Relaxed structures from a DFT study of B on Ga's site at the Ga core of the perfect 60° dislocation in GaAs (F-43m)

They can include metastable forms and reference structures, such as a clean host or a free molecule. Learned potentials proposed many of the starting structures, and made any amorphous part.

The defect in the dipole's cell (As288BGa287, charge +2), relaxed in r2SCAN:
576
Lattice="18.9511 -19.7375 -0.8986 22.6495 19.7375 0.508 0 0 16.0337" pbc="T T T"
As 24.884 -0.419 -0.192
Ga 27.132 0.495 -0.213
As 23.022 -3.699 0.013
Ga 18.337 -2.875 -0.007
Ga 25.333 -2.863 0.024
Ga 23.188 -6.165 0.14
As 16.095 -3.751 0.08
As 20.643 -16.861 0.208
Ga 23.024 -16.025 0.204
As 23.191 -13.557 0.235
As 25.61 -10.27 0.23
Ga 20.933 -9.449 0.221
As 20.879 -6.986 0.16
As 27.961 -6.914 0.208
Ga 16.27 -6.193 0.218
As 30.331 -3.427 0.208
Ga 16.128 -16.033 0.262
As 16.277 -13.582 0.325
Ga 25.556 -12.762 0.251
Ga 18.582 -12.74 0.264
As 18.627 -10.283 0.265
Ga 27.956 -9.434 0.272
Ga 30.303 -5.985 0.278
Ga 14.072 -9.486 0.383
As 14.014 -7.063 0.386
Ga 11.643 -3.016 0.405
As 11.135 -0.643 0.38
As 11.789 -10.299 0.512
Ga 9.478 -6.373 0.617
Ga 32.841 -2.661 0.556
As 7.165 -7.06 0.723
As 9.471 -3.991 0.747
As 40.42 -0.435 0.662
Ga 35.871 0.469 0.732
As 36.468 2.872 0.829
Ga 5.172 -2.858 0.876
As 33.411 -0.172 0.952
Ga 1.191 0.44 1.044
Ga 32.151 3.938 1.004
Ga 34.451 7.034 0.959
As 5.705 -0.441 1.071
Ga 8.131 0.335 1.067
As 8.821 2.746 1.138
As 32.147 6.326 1.075
As 29.938 3.041 1.166
Ga 27.57 7.064 1.241
Ga 29.82 10.269 1.162
Ga 11.356 3.456 1.268
As 11.315 6.006 1.252
Ga 13.651 6.929 1.329
As 13.657 9.45 1.277
As 27.527 9.486 1.256
Ga 16 10.28 1.349
Ga 25.334 13.586 1.338
Ga 25.46 3.738 1.421
As 18.404 6.158 1.411
As 25.317 6.183 1.357
Ga 20.712 6.984 1.407
As 20.669 9.447 1.377
Ga 22.974 10.28 1.351
As 23.029 12.739 1.379
As 16.063 12.771 1.355
Ga 18.423 13.562 1.396
As 25.506 16.039 1.42
As 14.446 -0.536 1.547
As 16.254 2.838 1.468
As 23.22 2.858 1.514
Ga 18.558 3.691 1.499
As 18.619 16.027 1.457
Ga 20.992 16.863 1.463
Ga 16.679 0.391 1.672
Ga 23.64 0.419 1.748
As 21.376 -0.436 1.757
As 28.474 -0.304 1.846
As 19.517 -3.714 2.019
Ga 21.799 -2.88 1.986
As 26.614 -3.639 2.069
Ga 14.929 -2.922 2.064
Ga 28.956 -2.751 2.143
Ga 19.536 -16.023 2.218
Ga 22.043 -12.731 2.239
As 22.098 -10.264 2.227
Ga 24.429 -9.446 2.224
As 17.418 -7.019 2.223
As 24.396 -6.967 2.16
Ga 19.7 -6.173 2.155
Ga 26.725 -6.124 2.187
Ga 30.58 0.893 2.165
As 17.2 -16.885 2.256
As 19.712 -13.564 2.261
Ga 15.16 -12.761 2.341
As 29.12 -10.314 2.295
Ga 17.477 -9.471 2.273
As 31.476 -6.882 2.311
As 15.191 -10.319 2.372
Ga 12.873 -6.268 2.405
As 12.745 -3.855 2.391
Ga 10.642 -9.529 2.536
Ga 33.851 -6.112 2.451
As 34.013 -3.625 2.507
As 10.616 -7.13 2.596
Ga 36.449 -2.857 2.566
As 36.969 -0.427 2.69
Ga 39.348 0.419 2.675
B 32.623 0.806 2.742
Ga 6.077 -6.215 2.751
Ga 8.462 -3.094 2.791
Ga 35.418 3.719 2.848
As 6.161 -3.783 2.857
As 33.138 2.856 2.926
As 35.512 6.156 2.94
As 2.265 -0.415 3.045
As 9.043 -0.727 3.094
Ga 4.645 0.436 3.073
As 5.203 2.863 3.106
Ga 7.652 3.623 3.136
Ga 31.001 7.101 3.086
As 30.969 9.502 3.145
Ga 28.777 3.885 3.153
As 7.76 6.115 3.161
As 28.723 6.293 3.224
Ga 10.14 6.894 3.235
As 12.668 2.71 3.311
As 24.114 9.454 3.348
Ga 12.488 10.324 3.26
Ga 26.397 10.298 3.276
As 26.428 12.735 3.327
Ga 13.147 0.243 3.43
As 26.609 2.906 3.43
Ga 14.989 3.642 3.428
As 14.879 6.127 3.358
As 21.883 6.16 3.417
Ga 17.205 6.973 3.402
Ga 24.164 7.003 3.364
As 17.178 9.453 3.364
Ga 19.508 10.267 3.381
As 19.572 12.734 3.398
Ga 21.901 13.565 3.392
Ga 24.432 16.888 3.438
As 19.769 2.86 3.528
Ga 22.047 3.703 3.501
As 22.097 16.025 3.46
As 17.902 -0.441 3.723
Ga 20.168 0.412 3.719
Ga 27.101 0.495 3.732
As 24.863 -0.426 3.783
As 23.018 -3.702 4.02
Ga 18.336 -2.877 4
Ga 25.328 -2.867 4.027
Ga 23.186 -6.168 4.147
As 16.094 -3.753 4.087
As 20.643 -16.862 4.217
Ga 23.024 -16.025 4.213
As 23.191 -13.558 4.243
As 25.609 -10.271 4.238
Ga 20.931 -9.451 4.227
As 20.877 -6.988 4.167
As 27.96 -6.916 4.215
Ga 16.268 -6.196 4.225
As 30.331 -3.434 4.2
Ga 16.115 -16.037 4.265
As 16.273 -13.585 4.333
Ga 25.556 -12.763 4.259
Ga 18.579 -12.742 4.269
As 18.625 -10.285 4.273
Ga 27.956 -9.435 4.279
Ga 30.301 -5.988 4.283
Ga 14.067 -9.493 4.388
As 14.011 -7.068 4.392
Ga 11.644 -3.016 4.413
Ga 32.842 -2.651 4.447
As 11.135 -0.643 4.387
As 11.783 -10.309 4.515
As 33.361 -0.166 4.477
Ga 9.477 -6.373 4.626
As 7.165 -7.059 4.732
As 40.419 -0.436 4.672
Ga 35.833 0.454 4.658
As 9.471 -3.991 4.755
As 36.454 2.86 4.839
Ga 5.172 -2.858 4.885
Ga 32.144 3.881 4.96
As 32.14 6.285 5.04
Ga 34.438 7.02 4.959
As 5.705 -0.441 5.08
Ga 8.131 0.334 5.077
Ga 1.191 0.439 5.056
As 8.821 2.745 5.147
As 29.894 3.077 5.146
Ga 27.569 7.063 5.245
Ga 29.819 10.27 5.169
Ga 11.357 3.456 5.276
As 11.316 6.007 5.26
Ga 13.652 6.929 5.338
As 13.658 9.451 5.286
As 27.526 9.485 5.264
Ga 25.333 13.586 5.346
Ga 25.456 3.737 5.427
As 18.404 6.157 5.42
As 25.317 6.183 5.365
Ga 20.712 6.984 5.416
As 20.669 9.447 5.386
Ga 15.999 10.283 5.359
Ga 22.974 10.28 5.359
As 23.029 12.738 5.388
As 16.061 12.775 5.361
Ga 18.423 13.563 5.403
As 25.506 16.039 5.429
As 16.254 2.838 5.476
As 23.217 2.859 5.521
Ga 18.558 3.69 5.507
As 18.618 16.028 5.467
Ga 20.991 16.863 5.473
As 14.446 -0.537 5.555
Ga 16.679 0.39 5.68
Ga 23.643 0.42 5.743
As 21.377 -0.435 5.761
As 28.26 -0.372 5.816
As 19.518 -3.712 6.027
Ga 21.799 -2.878 5.993
As 26.604 -3.66 6.076
Ga 14.929 -2.922 6.072
Ga 28.951 -2.779 6.141
Ga 30.245 0.889 6.121
Ga 19.528 -16.025 6.224
Ga 22.039 -12.735 6.246
As 22.094 -10.268 6.235
Ga 24.425 -9.453 6.232
As 17.422 -7.011 6.231
As 24.389 -6.976 6.168
Ga 19.703 -6.169 6.163
Ga 26.717 -6.139 6.196
As 17.189 -16.887 6.259
As 19.708 -13.566 6.268
Ga 15.181 -12.732 6.35
As 29.12 -10.312 6.303
Ga 17.486 -9.46 6.281
As 31.476 -6.876 6.317
As 15.201 -10.297 6.38
Ga 12.873 -6.27 6.412
Ga 33.842 -6.074 6.44
As 12.745 -3.856 6.399
Ga 10.642 -9.534 6.541
As 33.988 -3.568 6.472
As 10.616 -7.134 6.602
Ga 36.431 -2.847 6.567
As 36.911 -0.416 6.661
Ga 39.311 0.421 6.666
Ga 32.572 0.738 6.718
Ga 6.077 -6.213 6.759
Ga 8.462 -3.094 6.8
As 6.161 -3.782 6.866
Ga 35.462 3.786 6.859
As 35.541 6.207 6.948
As 33.173 3.081 6.972
As 9.046 -0.727 7.103
As 2.265 -0.416 7.055
Ga 4.645 0.435 7.083
As 5.203 2.863 7.114
Ga 7.652 3.624 7.145
Ga 31.01 7.074 7.072
As 30.973 9.483 7.141
Ga 28.767 3.889 7.173
As 7.761 6.115 7.17
As 28.723 6.296 7.232
Ga 10.14 6.896 7.243
As 12.669 2.71 7.32
Ga 12.489 10.328 7.268
Ga 26.397 10.299 7.283
As 26.428 12.736 7.335
Ga 13.147 0.243 7.438
As 26.6 2.905 7.442
Ga 14.99 3.642 7.437
As 14.879 6.128 7.367
As 21.884 6.16 7.426
Ga 17.206 6.974 7.411
Ga 24.165 7.004 7.373
As 17.178 9.454 7.372
As 24.114 9.454 7.357
Ga 19.508 10.269 7.39
As 19.57 12.736 7.407
Ga 21.9 13.565 7.401
Ga 24.431 16.887 7.448
As 19.769 2.861 7.537
Ga 22.047 3.703 7.51
As 22.096 16.025 7.47
As 17.903 -0.44 7.73
Ga 20.169 0.414 7.725
As 24.818 -0.436 7.803
Ga 27.038 0.49 7.762
As 23.014 -3.707 8.029
Ga 18.337 -2.875 8.009
Ga 25.324 -2.873 8.036
As 16.095 -3.749 8.096
As 20.637 -16.862 8.222
Ga 23.02 -16.026 8.219
As 25.608 -10.273 8.247
Ga 20.931 -9.453 8.236
As 20.875 -6.99 8.176
As 27.958 -6.92 8.225
Ga 16.27 -6.192 8.234
Ga 23.184 -6.172 8.157
As 30.335 -3.435 8.214
Ga 16.117 -16.039 8.276
As 16.277 -13.584 8.341
As 23.189 -13.559 8.251
Ga 25.554 -12.764 8.267
Ga 18.581 -12.742 8.279
As 18.626 -10.285 8.281
Ga 27.955 -9.438 8.288
Ga 30.299 -5.99 8.293
Ga 14.072 -9.484 8.398
As 14.013 -7.06 8.401
Ga 11.644 -3.017 8.421
As 11.136 -0.643 8.401
As 11.788 -10.295 8.526
Ga 32.87 -2.729 8.504
Ga 9.479 -6.375 8.632
As 7.168 -7.066 8.735
As 40.396 -0.43 8.668
As 33.486 -0.309 8.711
Ga 35.894 0.44 8.703
As 9.472 -3.993 8.763
As 36.457 2.863 8.847
Ga 5.172 -2.86 8.895
Ga 32.14 3.958 9.011
Ga 34.447 7.037 8.972
As 5.705 -0.442 9.091
Ga 8.132 0.335 9.085
Ga 1.176 0.44 9.057
As 32.135 6.345 9.072
As 8.821 2.746 9.155
As 29.906 3.096 9.161
Ga 29.824 10.261 9.169
Ga 11.357 3.457 9.285
As 11.316 6.008 9.268
Ga 13.652 6.931 9.346
Ga 27.569 7.067 9.255
As 13.657 9.454 9.293
As 27.527 9.487 9.271
Ga 25.453 3.739 9.44
As 18.406 6.16 9.431
As 25.317 6.184 9.374
Ga 20.714 6.985 9.426
As 20.669 9.448 9.396
Ga 15.996 10.297 9.36
Ga 22.975 10.28 9.369
As 23.028 12.739 9.398
As 16.051 12.794 9.357
Ga 18.416 13.57 9.409
Ga 25.334 13.584 9.357
As 25.504 16.038 9.44
As 16.257 2.84 9.486
As 23.214 2.859 9.532
Ga 18.56 3.692 9.518
As 18.607 16.035 9.467
Ga 20.982 16.868 9.478
As 14.449 -0.534 9.565
Ga 16.683 0.392 9.69
As 21.363 -0.438 9.776
As 28.271 -0.362 9.813
Ga 23.621 0.419 9.765
As 19.517 -3.712 10.036
Ga 21.798 -2.88 10.003
As 26.604 -3.657 10.085
Ga 14.931 -2.92 10.081
Ga 28.951 -2.774 10.149
Ga 30.267 0.895 10.101
Ga 19.532 -16.024 10.234
As 22.095 -10.267 10.244
Ga 24.426 -9.452 10.24
As 17.422 -7.011 10.24
As 24.39 -6.976 10.177
Ga 19.703 -6.169 10.172
Ga 26.719 -6.138 10.205
As 17.195 -16.885 10.271
As 19.711 -13.565 10.277
Ga 22.041 -12.734 10.255
As 29.119 -10.315 10.312
Ga 17.488 -9.459 10.289
As 31.475 -6.882 10.328
Ga 15.184 -12.731 10.357
As 15.203 -10.296 10.389
Ga 12.874 -6.265 10.422
As 12.746 -3.853 10.408
Ga 33.849 -6.107 10.471
As 34.005 -3.621 10.524
Ga 10.644 -9.526 10.552
As 10.617 -7.127 10.612
Ga 36.441 -2.858 10.585
As 36.951 -0.427 10.703
Ga 39.333 0.42 10.691
Ga 6.081 -6.221 10.766
Ga 8.463 -3.096 10.808
Ga 32.57 0.727 10.805
As 6.163 -3.788 10.873
Ga 35.467 3.788 10.869
As 33.179 3.079 10.984
As 35.544 6.208 10.957
As 9.044 -0.729 11.112
As 2.251 -0.413 11.06
Ga 4.636 0.436 11.089
As 5.199 2.862 11.121
Ga 31.002 7.108 11.1
Ga 7.65 3.623 11.152
Ga 28.767 3.9 11.181
As 7.759 6.114 11.178
As 28.723 6.305 11.245
As 30.97 9.508 11.159
As 12.67 2.712 11.329
Ga 10.139 6.894 11.252
Ga 12.487 10.325 11.278
Ga 26.402 10.294 11.296
As 26.431 12.732 11.344
Ga 13.148 0.244 11.447
Ga 14.991 3.644 11.445
As 14.879 6.13 11.375
As 21.887 6.16 11.436
Ga 17.203 6.983 11.418
Ga 24.169 7.002 11.385
As 17.172 9.467 11.379
As 24.117 9.453 11.366
Ga 19.505 10.274 11.397
As 19.564 12.742 11.414
Ga 21.895 13.57 11.409
As 19.773 2.861 11.549
As 26.604 2.909 11.452
Ga 22.052 3.703 11.524
As 22.088 16.03 11.476
Ga 24.425 16.889 11.455
As 17.906 -0.438 11.745
Ga 20.173 0.414 11.745
As 24.826 -0.433 11.812
Ga 27.048 0.493 11.766
As 23.016 -3.705 12.038
Ga 18.338 -2.874 12.019
Ga 25.327 -2.871 12.047
As 16.096 -3.748 12.105
As 20.639 -16.862 12.233
Ga 23.021 -16.026 12.229
Ga 20.932 -9.451 12.245
As 20.877 -6.989 12.185
As 27.96 -6.918 12.234
Ga 16.272 -6.191 12.243
Ga 23.186 -6.17 12.165
As 30.337 -3.433 12.224
Ga 16.122 -16.037 12.287
As 16.279 -13.583 12.349
As 23.189 -13.558 12.26
Ga 25.555 -12.763 12.276
Ga 18.583 -12.741 12.288
As 18.627 -10.284 12.29
As 25.608 -10.272 12.256
Ga 27.955 -9.437 12.297
Ga 30.301 -5.988 12.302
Ga 14.074 -9.482 12.407
As 14.014 -7.059 12.41
Ga 11.644 -3.016 12.431
As 11.136 -0.643 12.404
As 11.789 -10.293 12.535
Ga 32.87 -2.728 12.53
Ga 9.479 -6.374 12.643
As 40.4 -0.431 12.696
Ga 35.894 0.443 12.723
As 7.167 -7.063 12.751
As 9.472 -3.992 12.773
As 33.487 -0.308 12.801
Ga 5.172 -2.86 12.899
As 36.461 2.865 12.857
Ga 32.144 3.963 13.014
Ga 34.448 7.039 12.98
As 5.703 -0.442 13.094
Ga 8.129 0.334 13.092
Ga 1.178 0.44 13.074
As 32.136 6.349 13.082
As 8.82 2.745 13.162
As 29.914 3.094 13.161
Ga 29.823 10.265 13.191
Ga 11.356 3.457 13.293
As 11.315 6.007 13.277
Ga 27.577 7.057 13.276
As 13.657 9.453 13.303
As 27.53 9.481 13.287
As 18.404 6.161 13.435
As 25.322 6.182 13.387
Ga 13.651 6.931 13.355
Ga 20.712 6.986 13.432
As 20.668 9.449 13.401
Ga 15.996 10.293 13.38
Ga 22.974 10.282 13.375
As 23.028 12.74 13.402
As 16.053 12.789 13.391
Ga 18.417 13.568 13.423
Ga 25.333 13.586 13.362
As 25.504 16.039 13.443
As 16.255 2.839 13.494
As 23.226 2.858 13.546
Ga 18.558 3.693 13.524
Ga 25.466 3.736 13.457
As 18.608 16.034 13.49
Ga 20.983 16.867 13.492
As 14.446 -0.536 13.573
Ga 16.679 0.392 13.699
As 21.386 -0.432 13.793
As 28.283 -0.361 13.819
Ga 23.655 0.422 13.789
As 19.52 -3.709 14.045
Ga 21.802 -2.876 14.013
As 26.608 -3.654 14.095
Ga 14.93 -2.921 14.09
Ga 30.279 0.895 14.101
Ga 19.533 -16.024 14.244
Ga 24.427 -9.45 14.249
As 17.424 -7.009 14.249
As 24.392 -6.973 14.186
Ga 19.705 -6.166 14.18
Ga 26.72 -6.134 14.213
Ga 28.956 -2.77 14.16
As 17.196 -16.886 14.282
As 19.71 -13.565 14.287
Ga 22.041 -12.733 14.264
As 22.095 -10.266 14.253
As 29.12 -10.312 14.321
Ga 17.489 -9.458 14.298
As 31.476 -6.877 14.338
Ga 15.186 -12.729 14.365
As 15.204 -10.294 14.398
Ga 12.874 -6.268 14.431
As 12.746 -3.855 14.417
Ga 33.843 -6.084 14.498
Ga 10.644 -9.53 14.563
As 10.617 -7.131 14.622
As 33.987 -3.58 14.573
Ga 36.431 -2.851 14.602
As 36.921 -0.42 14.739
Ga 39.318 0.421 14.714
Ga 6.077 -6.214 14.776
Ga 8.462 -3.094 14.816
As 6.161 -3.782 14.882
Ga 32.558 0.748 14.882
Ga 35.47 3.792 14.876
As 33.18 3.096 14.99
As 35.546 6.212 14.965
As 9.044 -0.727 15.119
As 2.265 -0.416 15.068
Ga 4.644 0.436 15.097
As 5.202 2.863 15.13
Ga 31.011 7.089 15.122
Ga 7.652 3.624 15.161
Ga 28.8 3.869 15.207
As 7.76 6.115 15.187
As 30.973 9.493 15.175
As 12.668 2.711 15.337
As 28.734 6.282 15.264
Ga 10.14 6.895 15.26
Ga 12.489 10.327 15.287
Ga 26.397 10.299 15.302
As 14.879 6.128 15.383
As 21.884 6.161 15.442
Ga 17.205 6.974 15.426
Ga 24.165 7.005 15.391
As 17.178 9.453 15.387
As 24.114 9.455 15.373
Ga 19.508 10.269 15.405
As 19.571 12.736 15.422
As 26.428 12.737 15.351
Ga 21.9 13.566 15.416
Ga 13.146 0.243 15.455
As 26.625 2.901 15.468
Ga 14.989 3.642 15.453
Ga 22.048 3.703 15.529
As 22.096 16.025 15.483
Ga 24.432 16.888 15.462
As 19.77 2.861 15.554
As 17.903 -0.44 15.75
Ga 20.169 0.414 15.748
